Computed values

| crystal | symmetry | method | density [g/cm³] | energy above competing phases [meV/atom] | cohesive energy [eV/atom] |
|---|---|---|---|---|---|
| ScH2Br | P21/c | r2SCAN meta-GGA | 3.18 | 61 | 3.51 |